DFT results

Compound  Symmetry  Theory  Result
Ag2InGaTe2Se2  C2  r²SCAN  m*$_{e}$ along the lightest axis 0.09 m₀; largest principal value of the conduction-band effective mass tensor 0.10 m₀; energy separation to the next conduction band at the CBM 2.02 eV; minimum interband spacing to the next-higher band over near-edge electron states 1.92 eV; splitting between the spin-up and spin-down conduction band minima 0.00 eV; lowest hole effective mass in any crystal direction 0.65 m₀
TiGeO$_{4}$  Cmmm  a calculation of effective masses (r²SCAN on HSE06's structure, without spin-orbit coupling)  m*$_{e}$ along the lightest axis 0.49 m₀; largest principal value of the conduction-band effective mass tensor 0.98 m₀; DOS effective mass of electrons m$_{de}$ 0.69 m₀; energy separation to the next conduction band at the CBM 1.54 eV; minimum interband spacing to the next-higher band over near-edge electron states 1.39 eV; splitting between the spin-up and spin-down conduction band minima 0.00 eV
ordered Mg$_{0.5}$Zn$_{0.5}$O  P3m1  a calculation of effective masses (r²SCAN on HSE06's structure, without spin-orbit coupling)  m*$_{e}$ along the lightest axis 0.29 m₀; largest principal value of the conduction-band effective mass tensor 0.31 m₀; DOS effective mass of electrons m$_{de}$ 0.29 m₀; splitting between the spin-up and spin-down conduction band minima 0.00 eV; direction-averaged hole mass 1.90 m₀; lowest hole effective mass in any crystal direction 1.30 m₀
yttrium aluminum nitride YAl$_{3}$N$_{4}$  Cm  r²SCAN  m*$_{e}$ along the lightest axis 0.27 m₀; largest principal value of the conduction-band effective mass tensor 0.35 m₀; energy separation to the next conduction band at the CBM 1.50 eV; minimum interband spacing to the next-higher band over near-edge electron states 1.30 eV; splitting between the spin-up and spin-down conduction band minima 0.00 eV; lowest hole effective mass in any crystal direction 1.51 m₀
Sr2AuSb  Fm-3m  r²SCAN  m*$_{e}$ along the lightest axis 0.19 m₀; largest principal value of the conduction-band effective mass tensor 0.19 m₀; DOS effective mass of electrons m$_{de}$ 1.28 m₀; energy separation to the next conduction band at the CBM 1.26 eV; minimum interband spacing to the next-higher band over near-edge electron states 0.87 eV; splitting between the spin-up and spin-down conduction band minima 0.00 eV
Ag2SiTe2Se  Cmc21  r²SCAN+rVV10  m*$_{e}$ along the lightest axis 0.09 m₀; largest principal value of the conduction-band effective mass tensor 0.24 m₀; energy separation to the next conduction band at the CBM 0.67 eV; minimum interband spacing to the next-higher band over near-edge electron states 0.58 eV; splitting between the spin-up and spin-down conduction band minima 0.00 eV; lowest hole effective mass in any crystal direction 0.36 m₀
Mg$_{7}$SiN$_{6}$  Ibam  r²SCAN  m*$_{e}$ along the lightest axis 0.26 m₀; largest principal value of the conduction-band effective mass tensor 0.30 m₀; energy separation to the next conduction band at the CBM 1.83 eV; minimum interband spacing to the next-higher band over near-edge electron states 1.69 eV; splitting between the spin-up and spin-down conduction band minima 0.00 eV; lowest hole effective mass in any crystal direction 0.96 m₀
AlAsO$_{4}$  P3$_{1}$21  r²SCAN  m*$_{e}$ along the lightest axis 0.49 m₀; largest principal value of the conduction-band effective mass tensor 0.52 m₀; energy separation to the next conduction band at the CBM 1.67 eV; minimum interband spacing to the next-higher band over near-edge electron states 1.13 eV; splitting between the spin-up and spin-down conduction band minima 0.00 eV; lowest hole effective mass in any crystal direction 4.69 m₀